formula & space group & case & method & remark & result \\
\hline
Pt & Fm-3m & free-standing 0.45 nm thick (111) film, 2 monolayers, 300 K, transport along [10-1] & PBEsol + non-self-consistent spin-orbit coupling & not checked against measurements & ballistic conductance per unit width G/W 10.5 G₀/nm; G_ballistic/A 1.80 ×10¹⁵ S/m²; area-normalized ballistic conductance relative to bulk 1.02; fraction of bulk conductivity at the same constant scattering time 0.977 \\
Σ21 (111) twist grain boundary in fluorite CoSi2 & - & - & DFT (PBEsol) & not checked against measurements; may include another fault beside the boundary; a lower structure may exist & grain boundary formation energy 1.012 J m⁻² \\
perovskite CaTiO3 with 1 Ti replaced by Sc and 1 O by F in a supercell of 8 formula units & - & most favorable arrangement found, cell and ions relaxed, space group P1, referred to pseudo-cubic axes a ≤ b ≤ c & r2SCAN+rVV10 & this method missed its lab check; functionals disagree on how polar it is; the cell is polar, so this may be a frozen ferroelectric's response & a-axis soft-mode frequency 89 cm-1; soft-mode frequency along the b axis 78 cm-1; soft-mode frequency along the c axis 89 cm-1; fraction of the a-axis ionic permittivity due to the soft mode 0.29; b-axis soft-mode contribution normalized to the b-axis ionic dielectric constant 0.55; soft-mode fraction of the ionic dielectric tensor component ε_ion,cc 0.10 \\
Mo(110) (clean surface) & - & Cl atom (in Cl3Si; bonded to Si, and to 2 Mo of the surface) of the adsorbed product of the step SiCl4 → SiCl3* + Cl*, adsorbate coverage of 0.89 per nm² & RPBE ΔSCF on r2SCAN+rVV10 geometries & its lab check passed, but had no case like this; the product may have lower forms & BE(Cl 2p3/2) relative to the Fermi edge with single-line experimental calibration 199.44 eV \\
beta-Si3N4 & - & substitutional Mn impurity at the Si site (Mn_Si), charge -2, spin 5/2, about Cs symmetry, nucleus: Si with 4 N at 1.64 to 1.75 Å, 2.94 Å from the atom with the most spin, mean of 3 alike & r2SCAN on HSE06 geometries & - & net unpaired spin inside the atomic Voronoi polyhedron 0.018 electrons \\
dissociative ionization of gaseous CHF2I into CHFI + F⁺ + 2 e⁻ by electron impact & - & - & B2GP-PLYP-D3(BJ)//ωB97X-D3(BJ) & this method's mean absolute error is over its lab check's limit & thermochemical reaction threshold ΔE(0 K) 22.23 eV \\
a-InGaZnO4 (cooling rate 270 K/ps) & - & O atom (bonded to 1 In, 1 Ga and 2 Zn at 1.84 to 2.52 Å), defect-free quenched configuration #5 & r2SCAN with semicore states & such values missed their lab check; a learned potential made the glass & ¹⁷O C_Q -2.64 MHz \\
HF-mediated Si–N bond breaking with H3O⁺ participation in the Si(NH2)F2-NHSiH3 cluster model of SiN_x in aqueous media & - & microsolvated by 3 additional H2O, c(preassociated etchant) = 1 mol/L, associative path & B3LYP-D4/C-PCM & this method missed its lab check; probably overstates the barrier, as another protonated group would leave first; ωB97M-V's Si-N barriers are far below those from measured etch rates & Gibbs free energy rise ΔG (25 °C, between the two barrier-defining points of ωB97M-V) 52.9 kJ mol⁻¹ \\
otherwise clean Si(001)-2×1 with one C atom at the nearest like top-layer site not bonded to the site & - & reaction SiH3* → SiH2* + H* (decomposition of an adsorbed fragment; the group's H moves to a surface Si atom that is three or more bonds from its site, and its Si atom bonds to a surface Si atom that is bonded to its site) at the two atoms of one dimer (Si-SiH3 and Si-H), 2.36 nm² slab cell & HSE06-D3(BJ)//r2SCAN+rVV10 & not checked against measurements; a bare dimer is flat rather than buckled in some state; its electronic state is in doubt & ΔEr (product at best site found) -0.76 eV \\
AlMeCl2 adsorbed on TiN(111), with a full layer of NH in the places of the next N & - & 1.08 intact molecules per nm² & rev-vdW-DF2 & not checked against measurements; an idealized termination; counts from the monomer, though the vapour can be largely dimers & ΔE_ads (negative means binding) -1.48 eV \\
reaction CH3CH2CH2C* → CH3CH2CHC* + H* on Si-terminated ZrSi2(021) (axes c < a < b) & - & - & harmonic transition-state theory on rev-vdW-DF2 & this method missed its lab check on barriers & log10(kf/s⁻¹) at 200 °C 5.9; log10(kf/s⁻¹) at 300 °C 7.1; log10(kf/s⁻¹) at 400 °C 7.9; log10 of the reverse rate coefficient in s⁻¹ per surface site at 300 °C, for unit coverages of the reacting species 6.9 \\
amorphous InGaZnO_x (In/Ga/Zn molar ratio 1/3/2) & - & O atom (neighbours Ga at 1.89 Å (which has 3 O), Ga at 1.91 Å (4 O), In at 2.18 Å (6 O), Zn at 2.45 Å (5 O); 3.21 Å from the defect) at an O vacancy holding one H (charge 0; as H on metal; the missing O was bonded to 3 Ga; nearest metals Ga at 1.9 Å, Ga at 1.9 Å, Ga at 2.0 Å, Ga at 3.3 Å and Ga at 3.3 Å) & LAK on r2SCAN geometries & not checked against measurements; a learned potential made the glass; it may ionize in a larger cell; this form is never the stable one in HSE06 & isotropic hyperfine interaction constant of the ¹⁷O nucleus -91.0 MHz; smallest-magnitude ¹⁷O A-tensor principal component -80.0 MHz; principal value of A(¹⁷O) with the second-largest magnitude -80.0 MHz; largest-magnitude principal value of the ¹⁷O hyperfine tensor -112 MHz \\
gaseous SiF3 & - & name: silicon trifluoride & binary-encounter-Bethe (BEB) theory on Hartree-Fock orbitals with an ωB97M-V threshold & not checked against measurements; may be wrong, to judge by measurements & 100 eV total electron ionisation (EI) cross-section 5.00 Å²; 200 eV total electron ionisation (EI) cross-section 4.61 Å²; 500 eV total electron ionisation (EI) cross-section 3.05 Å²; 1000 eV total electron ionisation (EI) cross-section 1.95 Å² \\
amorphous InGaZnO_x (In/Ga/Zn molar ratio 3/2/1) & - & O atom (bonded to 2 In and 1 Ga; 3.23 Å from the defect) at an O vacancy (charge +2; the missing O was bonded to 2 In and 1 Ga; nearest metals In at 2.0 Å, In at 2.4 Å, Ga at 2.6 Å, Ga at 3.0 Å and Ga at 3.4 Å) & HSE06 on r2SCAN geometries & such values missed their lab check; a learned potential made the glass & ¹⁷O C_Q 4.82 MHz \\
CH3CH(CH3)OH* dissociation to CH3CH(CH3)O* + H* at the (110) surface of tungsten & - & - & harmonic transition-state theory on r2SCAN+rVV10//rev-vdW-DF2 & the same calculation in rev-vdW-DF2 missed its lab check on barriers & log10(kf/s⁻¹) at 200 °C 11.4; log10(kf/s⁻¹) at 300 °C 11.6; log10(kf/s⁻¹) at 400 °C 11.8; log10 of the reverse rate coefficient in s⁻¹ per surface site at 300 °C, for unit coverages of the reacting species -3.9; log10 of the fraction of gas-phase collisions with the surface that lead to reaction at 300 °C 0.0 \\
a-Al2O3 slab with 7.2 surface OH per nm² & - & trichloro(propyl)silane adsorbed, lateral cell area: 1.11 nm² & transition-state theory on rev-vdW-DF2//r2SCAN+rVV10 & not checked against measurements; includes a surface proton's move; one patch of a glass that a learned potential made; the slab has a lower form & lg(k_des/s⁻¹), molecular desorption, T = 150 °C 12.1 \\
gas-phase ion-pair formation e⁻ + Se(OEt)2 → Se(OEt)⁻ + OEt⁺ (rearranged) + e⁻ & - & - & B2GP-PLYP-D3(BJ)//ωB97X-D3(BJ) & not checked against measurements & thermochemical reaction threshold ΔE(0 K) 6.90 eV \\
adsorbed Ru monomer on a pseudomorphic Zn double layer on Cu(111) & - & - & transition-state theory on PBEsol with r2SCAN+rVV10's prefactor & not checked against measurements; the adatom is metastable, as it's lower once it enters or rearranges the surface; functionals disagree on its spin; the added element's arrangement is assumed & per-path rate constant for hopping in the lowest-barrier direction at 25 °C 0.018 s⁻¹; per-path rate constant for hopping in the lowest-barrier direction at 100 °C 14 s⁻¹; per-path rate constant for hopping in the lowest-barrier direction at 250 °C 28000 s⁻¹; per-path rate constant for hopping in the lowest-barrier direction at 400 °C 1.9e+06 s⁻¹ \\
reactant complex of the gas-phase protolysis Ir(C2H4)2Cp + HI → Ir(C2H4)2I + CpH & - & S = 0 & ωB97X-D3(BJ) & - & S_rel (298 K, 1 bar, separated reactants as zero) -137.6 J/(mol K); Σq_Hirshfeld (atoms of reactant 1) 0.07 e \\
pair of neutral Cu and Br atoms in vacuum & - & ΔE = E_pair − ΣE_atom, lowest electronic state identified & scalar-relativistic Hartree-Fock & not checked against measurements & E_int at R = 0.25 Å 10334.5 eV; E_int at R = 0.3 Å 6820.8 eV; E_int at R = 0.35 Å 4495.3 eV; E_int at R = 0.4 Å 3089.2 eV; E_int at R = 0.45 Å 2214.9 eV; E_int at R = 0.5 Å 1622.9 eV \\
the gas-phase reaction Si(CH3)3(NHSi(CH3)3) + cyclo[NHSiH2NHSiH2] → Si(CH3)3(NHSiH2NHSiH2NHSi(CH3)3) & - & second reactant: a molecular model of a silazane ring of two Si; surface modeled: silicon nitride & transition-state theory with Eckart tunneling on r2SCAN-D4//ωB97X-D3(BJ) & not checked against measurements; a structure keeps a stray imaginary mode & base-10 logarithm of the limiting high-pressure rate constant k∞ in cm³ molecule⁻¹ s⁻¹ at 100 °C -28.8; base-10 logarithm of the limiting high-pressure rate constant k∞ in cm³ molecule⁻¹ s⁻¹ at 200 °C -26.5; base-10 logarithm of the limiting high-pressure rate constant k∞ in cm³ molecule⁻¹ s⁻¹ at 300 °C -24.9; base-10 logarithm of the limiting high-pressure rate constant k∞ in cm³ molecule⁻¹ s⁻¹ at 400 °C -23.7 \\
Si(100)-(2×1), with one OH and one H on each dimer, and every OH on the same side of the row & - & Hf atom (bonded to 4 I, and to O of the surface) of intact adsorbed HfI4, coverage 0.85 per nm² & r2SCAN on r2SCAN+rVV10 geometries & - & ground-state Bader charge of Hf 2.08 e \\
one niobium atom on free-standing monolayer 1H-TaS2 with oxygen in place of one sulfur of the upper face & - & transition-state structure for through-plane migration across the sheet & rev-vdW-DF2 & - & shortest Nb-Ta distance 2.67 Å; energy cost of deforming the sheet 5.34 eV \\
ring cleavage of cyclo[BBB]* to give BBB* on the (0001) facet of Ru & - & - & harmonic transition-state theory on RPBE//rev-vdW-DF2 & - & log10(kf/s⁻¹) at 200 °C 11.9; log10(kf/s⁻¹) at 300 °C 12.1; log10(kf/s⁻¹) at 400 °C 12.2; log10 kb(300 °C) in s⁻¹, backward reaction 4.8 \\
cleavage of the HfBr–O bond in gas-phase HfOBr & - & - & CCSD(T)//ωB97X-D3(BJ) & not checked against measurements & BDE at 0 K 7.51 eV \\
HfZrO4 & Pc & defect pair of a missing O atom and a missing O atom (V_O–V_O), ordered alloy, lowest-energy configuration for each charge state & HSE06 hybrid DFT & the pair may not be bound; an unsure charge correction; not checked against measurements & relaxation volume for q = +4, EF at the VBM -0.3 Å^3; trace of the relaxation volume tensor for q = +4, EF at the CBM 6.7 Å^3 \\
gaseous ZnCl(NC4H8) & - & name: chloro(pyrrolidino)zinc & ωB97X-D3(BJ) & - & zero-point energy 3.289 eV \\
amorphous HfO2 after F-for-OH substitution at 3.3 nm⁻², from an initial OH coverage of 6.7 nm⁻² & - & lateral cell area of 1.20 nm² & rev-vdW-DF2//r2SCAN+rVV10 & a rebuilt layer, which a real surface needn't reach; one patch of a glass that a learned potential made & shift of the vacuum level from the unmodified surface, relative to the potential deep in the slab 1.12 eV \\
pair of neutral Nb and Au atoms in vacuum & - & ΔE = E_pair − ΣE_atom, lowest electronic state identified & scalar-relativistic CCSD(T) & not checked against measurements & E_int at R = 1.3 Å 63.86 eV; E_int at R = 1.4 Å 40.47 eV; E_int at R = 1.5 Å 25.48 eV; E_int at R = 1.6 Å 15.75 eV; E_int at R = 1.8 Å 5.047 eV; E_int at R = 2 Å 0.240 eV \\
unsupported 8-cation-layer (011) slab cleaved from ferroelectric o-ZrO2 (Pca21) & - & 38 Å² surface cell with 3 O chemisorbed on each side in a peroxide configuration, polar along [001] & one-shot HSE06 on r2SCAN+rVV10 orbitals and geometries & not checked against measurements; includes the effect of the field from its faces' net charge; rough, as the bare film leaves this phase & energy change on O2 uptake by the bare film to form peroxide, per oxygen atom added (negative if favored) 0.889 eV \\
monoclinic (P21/c) HfO2 with Al on 12.5% of the cation sites and compensating vacancies on 3.12% of the O sites, with the dopants filling adjacent cation planes in turn, normal to the polar phase's a axis & - & stress-free, Hf28Al4O62 cell & r2SCAN+rVV10 & not checked against measurements & ΔE relative to the polar Pca2_1 phase -61.4 meV per formula unit \\
the gas-phase dissociation MoO2Cl(NEt2) → MoOCl(NEt2) + O & - & - & ωB97M-V//ωB97X-D3(BJ) & not checked against measurements; a ground state's spin is unsure & BDE at 0 K 6.27 eV \\